At the PET-OMat-S (machine-learned potential) level, TaNbO4 (space group Cmmm) shows a minimum optical phonon frequency ω_min at the Γ point (imaginary modes negative) of 95.27 cm-1. According to MACE-MPA-0 (machine-learned potential), hexagonal close-packed Mg (+2.25% uniaxial strain along [11-20]) has a minimum optical phonon frequency ω_min at the Γ point (imaginary modes negative) of 117.0 cm-1. According to PET-OMat-S (machine-learned potential), PbSi₅C₃Ge₃ (space group Pm) has a minimum optical phonon frequency ω_min at the Γ point (imaginary modes negative) of 37.40 cm-1. At the SevenNet-0 (machine-learned potential) level, Pb₃S₂Se (space group P-3m1) (+1.5% uniaxial strain along [0001], other dimensions held) shows a minimum optical phonon frequency ω_min at the Γ point (imaginary modes negative) of 30.12 cm-1. According to LDA, MoPb2 (space group P6222) has a minimum optical phonon frequency ω_min at the Γ point (imaginary modes negative) of 52.53 cm-1. According to PBE+D3(BJ), Janus SnSSe (space group P3m1) (+1.5% biaxial strain in the (0001) plane) has a minimum optical phonon frequency ω_min at the Γ point (imaginary modes negative) of 141.7 cm-1. According to MACE-MPA-0 (machine-learned potential), ZnFe₂LiAs₂ (space group P4mm) (+1% uniaxial strain along [001]) has a minimum optical phonon frequency ω_min at the Γ point (imaginary modes negative) of 100.0 cm-1. According to PET-MAD-S 1.6 (machine-learned potential), TeMoO6 (space group Cmmm) has a minimum optical phonon frequency ω_min at the Γ point (imaginary modes negative) of -302.8 cm-1. According to PBEsol, a 2D sheet of BiInPBr (+4% biaxial strain in its plane) has a minimum optical phonon frequency ω_min at the Γ point (imaginary modes negative) of 58.56 cm-1. At the PET-OMat-S (machine-learned potential) level, HfCs₄GeCl₁₂ (space group R-3m) shows a minimum optical phonon frequency ω_min at the Γ point (imaginary modes negative) of 21.90 cm-1. According to LDA, a sheet of GeSb2Se2Te2 has a minimum optical phonon frequency ω_min at the Γ point (imaginary modes negative) of 37.83 cm-1. According to PBE, InF₃ (space group R-3c) has a minimum optical phonon frequency ω_min at the Γ point (imaginary modes negative) of 87.85 cm-1, an average electronic part of the relative permittivity of 2.289, a static refractive index n(0) averaged over directions of 1.513 and a birefringence n_∥ − n_⊥ relative to the optic axis of 0.011. Experiment gives it a refractive index of 1.453 (at 589 nm, only one index listed). At the LDA level, SnIn₅ (space group R32) shows a minimum optical phonon frequency ω_min at the Γ point (imaginary modes negative) of 24.22 cm-1. At the PBEsol level, BiMg₃H₃ (space group Pm-3m) shows a minimum optical phonon frequency ω_min at the Γ point (imaginary modes negative) of -437.8 cm-1, an average electronic part of the relative permittivity of 7.630, a static refractive index n(0) averaged over directions of 2.762 and a birefringence n_∥ − n_⊥ relative to the optic axis of 0.000. According to MS2, Li₃CsS₂ (space group P-3m1) has a minimum optical phonon frequency ω_min at the Γ point (imaginary modes negative) of -65.05 cm-1. At the PBE level, TiMg₂SiO₆ (space group R3) (at 3 GPa) shows a minimum optical phonon frequency ω_min at the Γ point (imaginary modes negative) of 238.3 cm-1, an average electronic part of the relative permittivity of 4.043, a static refractive index n(0) averaged over directions of 2.011 and a birefringence n_∥ − n_⊥ relative to the optic axis of -0.197. According to PBEsol, FeCoN₂ (space group P-4m2) (+2.4% biaxial strain in the (001) plane, other dimensions held) has a minimum optical phonon frequency ω_min at the Γ point (imaginary modes negative) of 146.9 cm-1. According to PET-OMAD-S (machine-learned potential), a 2D sheet of GaIn₃Se₃S has a minimum optical phonon frequency ω_min at the Γ point (imaginary modes negative) of 36.33 cm-1. At the PBEsol level, antiperovskite Ca3NBi (space group Pm-3m) shows a minimum optical phonon frequency ω_min at the Γ point (imaginary modes negative) of 98.01 cm-1. According to PET-MAD-S 1.6 (machine-learned potential), FeSi-type RuSi has a minimum optical phonon frequency ω_min at the Γ point (imaginary modes negative) of 137.8 cm-1. According to PET-MAD-S 1.6+D3(BJ) (machine-learned potential), ZnCdSe₂ (space group R3m) has a minimum optical phonon frequency ω_min at the Γ point (imaginary modes negative) of 27.60 cm-1. At the PW91 level, Mg₂STe (space group P-4m2) shows a minimum optical phonon frequency ω_min at the Γ point (imaginary modes negative) of 78.47 cm-1. At the PBEsol level, CuThKS₃ (space group Cmcm) shows a minimum optical phonon frequency ω_min at the Γ point (imaginary modes negative) of 45.35 cm-1. According to PBE, trigonal Te (+1% biaxial strain in the (0001) plane) has a minimum optical phonon frequency ω_min at the Γ point (imaginary modes negative) of 82.08 cm-1. At the MACE-MPA-0 (machine-learned potential) level, InScN₂ (space group Pmn2₁) shows a minimum optical phonon frequency ω_min at the Γ point (imaginary modes negative) of 93.69 cm-1. According to PW91, BaPI (space group Cc) has a minimum optical phonon frequency ω_min at the Γ point (imaginary modes negative) of 31.89 cm-1. At the PET-OMat-S (machine-learned potential) level, Al₃Fe₃S₄O₄ (space group R3m) shows a minimum optical phonon frequency ω_min at the Γ point (imaginary modes negative) of 69.29 cm-1. According to PET-OMAD-S (machine-learned potential), a 2D sheet of NbO₂ has a minimum optical phonon frequency ω_min at the Γ point (imaginary modes negative) of 274.8 cm-1. At the PBEsol level, Zr₃Sr₂BaO₉ (space group P4/mmm) shows a minimum optical phonon frequency ω_min at the Γ point (imaginary modes negative) of -64.17 cm-1. According to PBE, GaPSe₄ (space group I-4) (-3.6% biaxial strain in the (001) plane) has a minimum optical phonon frequency ω_min at the Γ point (imaginary modes negative) of 50.94 cm-1, an average electronic part of the relative permittivity of 7.464 and a static refractive index n(0) averaged over directions of 2.732. At the PBE level, InAlSb2 (space group P-4m2) shows a minimum optical phonon frequency ω_min at the Γ point (imaginary modes negative) of 52.62 cm-1. At the PET-MAD-S 1.6 (machine-learned potential) level, PbSrSn2Se6 (space group Imm2) shows a minimum optical phonon frequency ω_min at the Γ point (imaginary modes negative) of -60.08 cm-1.